Calculated properties

- tetragonal Zn2SO (P-4m2): PBEsol (remark: doubtful: it includes the strain energy of another functional's geometry) alloy formation enthalpy from the F-43m parent compounds ZnO and ZnS 97.68 meV atom⁻¹
- cubic Zn4S3O (P-43m): LDA (remark: doubtful: it includes the strain energy of another functional's geometry) alloy formation enthalpy from the F-43m parent compounds ZnO and ZnS 73.69 meV atom⁻¹